DFT results

We ran HSE06 on a calcium–calcium defect pair (Ca$_\text{Al}$–Ca$_\text{Al}$) in wurtzite AlN in P6$_3$mc, #186 (charge +1, spin 3/2, about C1 symmetry, nucleus: Al with 4 N at 1.86 to 1.89 Å, 1.86 Å from the atom with the most spin) (remark: the ground state is unsure) and found that its e²qQ/h of ²⁷Al is 4.13 MHz, its quadrupolar asymmetry parameter η$_Q$ is 0.75, its spin-up minus spin-down electron count in the atom's Voronoi cell is -0.003 electrons, its PAW-sphere s spin population of the atom is -0.003 electrons, its p contribution to the site's PAW-sphere spin magnetisation is -0.007 electrons and its d contribution to the site's PAW-sphere spin magnetisation is 0.004 electrons.
When Mo on Al's site in alpha-Al2O3 in R-3c (charge -1, spin 1, about C3 symmetry, nucleus: Al with 6 O at 1.80 to 2.00 Å, 3.29 Å from the atom with the most spin, mean of 3 alike) is calculated with DD-PBE0 on HSE06 geometries, the e²qQ/h of ²⁷Al is -4.61 MHz and the spin-up minus spin-down electron count in the atom's Voronoi cell is 0.004 electrons.